Simulation summary

Fe (Fm-3m) was studied in DFT-PBEsol (remark: doubtful), where its maximum spin magnetic moment on a single atom equals 0.446 μB. Measurements on Fe (fcc, Fm-3m) find an ordered moment of 0.7 μB (for Fe, metastable fcc phase).